formula & space group & case & functional & remark & result \\
\hline
CrNi5 & Cmmm & on the lattice of WNi5 & r²SCAN & without LO-TO splitting & top zone-centre optical mode 273 1/cm \\
TiOs2Si & Fm-3m & - & r²SCAN & - & mean density of states in a window of roughly ±0.2 eV centred on EF 0.018 states/eV per atom \\
Zr2Pt2S2Te3Se3 & Cm & - & r2SCAN+D3(BJ) & - & mean Se–neighbor distance (3 nearest neighbors) 2.619 Å; mean Te–neighbor distance (3 nearest neighbors) 2.900 Å \\
hexagonal CsBeP & P-6m2 & - & HLE17 & doubtful & hole eff. mass (directional harmonic avg.) 0.527 m_0 \\
orthorhombic Fr2Rb6TeSe3 & Fmm2 & - & HSE & - & formation enthalpy -1.11 eV atom⁻¹ \\
ZnWO4 & P2/c & -2.4% uniaxial strain along [001] & HSE & - & calculated band-gap energy 4.40 eV \\
rhombohedral Hf3SSe5 & R3 & - & r2SCAN+D3(BJ) & - & lattice parameter a 6.460 Å; c 18.52 Å; density 7.160 g/cc; nearest-neighbor distance averaged over all atoms 2.609 Å; mean Se–neighbor distance (3 nearest neighbors) 2.668 Å \\
tetragonal AlGaS5 & I-4 & - & GGA-PBEsol & - & c33 124.8 GPa; c44 20.38 GPa; Poisson's ratio (Voigt–Reuss–Hill average) 0.147; longitudinal wave velocity of the polycrystalline aggregate 4.720 km s⁻¹; polycrystalline transverse sound velocity 3.037 km s⁻¹; Debye temperature ΘD from the average sound velocity 365.4 K \\
cubic Li2AuCl & Fm-3m & - & HSE & - & formation enthalpy -0.77 eV atom⁻¹ \\
orthorhombic CuSbSe & Pmn21 & - & GGA-PBEsol & - & longitudinal wave velocity of the polycrystalline aggregate 3.959 km s⁻¹; polycrystalline transverse sound velocity 1.808 km s⁻¹; Debye temperature ΘD from the average sound velocity 221.2 K \\
tetragonal Y4ZnAl3 & P4/mmm & - & rev-vdW-DF2 & doubtful: it includes the strain energy of another functional's geometry & formation enthalpy -0.46 eV atom⁻¹ \\
anti-ThCr2Si2-type Er2BiO2 & I4/mmm & - & HSE & - & magnetization M 1.19 μ_B/atom \\
tetragonal Ti4CuAg & P4/mmm & - & LDA & - & mean density of states in a window of roughly ±0.2 eV centred on EF 0.662 states/eV per atom \\
Ba3BeN2O & P4/mmm & - & r²SCAN & - & hole eff. mass (directional harmonic avg.) 0.897 m_0 \\
tetragonal CaNbO3 & I4/mcm & - & HSE & - & formation enthalpy -2.82 eV atom⁻¹ \\
trigonal InAl3Bi4 & P3m1 & - & GGA-PBEsol & - & lowest ω_opt(Γ) (< 0 if imaginary) 25.17 1/cm \\